DFT results

According to hybrid DFT (HSE06), the (100) surface of As2S5 (Fdd2) (ending in S (out of AsS) over As (out of AsS) and S, from the bulk band edges) has an EA of 3.46 eV.